At the r2SCAN meta-GGA level, tetragonal Rb5RhTeO2 (space group #123) shows a bulk modulus of 22 GPa.
According to r²SCAN+D3(BJ), GeSeS (space group P-4m2) (remark: doubtful: the cell is unstable against strain in DFT) has a bulk modulus of 33 GPa.
According to SevenNet-l3i5 (machine-learned potential), tetragonal Fe3Pt4Cu (space group #123) has a bulk modulus of 219 GPa.
At the MACE-MPA-0 (machine-learned potential) level, monoclinic In5GaSb3As3 (space group #8) shows a bulk modulus of 45 GPa.
At the rVV10 level, trigonal ordered CaCd0.5Zn0.5OS (space group #156) shows a bulk modulus of 71 GPa.
At the vdW-DF3-opt1 level, cubic AgAuSn (space group #216) shows a bulk modulus of 86 GPa.
According to DFT (PBEsol), GaAl4As4Sb (space group Imm2) has a bulk modulus of 67 GPa.
At the PET-MAD-S 1.6 (machine-learned potential) level, Ta6InBi (space group Pm-3) (remark: doubtful: the cell is unstable against strain in DFT) shows a bulk modulus of 161 GPa.
At the HSE06 hybrid DFT level, tetragonal MgAl2GeN4 (space group #121) shows a bulk modulus of 193 GPa.
According to PET-OMat-S (machine-learned potential), CrFe4Ni3 (space group C2) has a bulk modulus of 126 GPa.
According to MACE-MPA-0 (machine-learned potential), monoclinic La2ZnPtO6 (space group #12) has a bulk modulus of 139 GPa.
According to MACE-MPA-0 (machine-learned potential), tetragonal Pd2PtNi9 (space group #123) has a bulk modulus of 200 GPa.